crystal; symmetry; method; result
C₄H₅AgN₄O₃; P2₁; r2SCAN+rVV10; effective mass of electrons 2.90 m_e
C12H13CdCl2N5; P-1; r2SCAN+rVV10 shifted to the HSE06 gap; "direct absorption onset at α = 1 μm⁻¹ 4.19 eV; calculated excess of the optical onset over the energy gap 0.14 eV; direct absorption onset at α = 10 μm⁻¹ 4.48 eV; direct optical absorption coefficient α at λ = 589 nm 0.00 per μm; limiting efficiency of a 0.5-micrometre-thick solar cell based on the direct absorption spectrum 0.0 %"